DFT results

At the HSE level, a substitutional iron impurity at the copper site (FeCu) in Mg$_3$Y$_2$Cu [R$\bar{3}$m] (1 out of 4) (remark: doubtful: it includes the strain energy of another functional's geometry) shows a substitutional energy of 0.55 eV.
According to HSE, a (10$\bar{1}$0) slab of Fe$_2$Si [P$\bar{6}$2m] (5.6 Å thin film) has an E$_{vac}$ − E$_F$ of 4.66 eV.
According to r2SCAN+D4, a substitutional tellurium impurity at the arsenic site (TeAs) (site 3 of 3) in Al$_6$P$_2$As$_3$Sb [P3m1] (1 out of 12) has a substitutional energy of 1.50 eV.
According to r²SCAN, the (100) surface of CaRu2As2 [I4/mmm] (8.3 Å film) has a ⟨d$_{NN}$⟩ of 2.529 Å, a slab thickness between the outermost nuclei of 6.457 Å and a shortest nearest-neighbor distance of 2.351 Å.